Simulation summary

With GW (G₀W₀@PBE), we obtain for 2H delafossite CuAlO<sub>2</sub> (-4.5% uniaxial strain along [0001]) a theoretical smallest valence-to-conduction band gap at the same k-point of 3.599 eV.
Calculations on monoclinic Na<sub>2</sub>TiO<sub>3</sub> (C2/c, no. 15) (+1% uniaxial strain along [001], other dimensions held) with PBEsol yield a ΔE vs. the undeformed cell of 0.610 meV/atom and a tension-positive uniaxial stress of 1.771 GPa.
With BLYP, we obtain for tetragonal Sr<sub>2</sub>NbTiO<sub>6</sub> (P4/mmm, no. 123) an electronic density of states near the Fermi level (within about 0.2 eV) of 0.210 states/eV per atom.
Calculations on a 2D sheet of ordered ZrS<sub>0.5</sub>Se<sub>1.5</sub> with LDA yield an ionization energy of 6.60 eV.